Computed values

Formula  Symmetry  Theory  Average bond length from Pt to its 9 closest atoms [Å]
Ta6Ni3Pt  Amm2  r2SCAN  2.667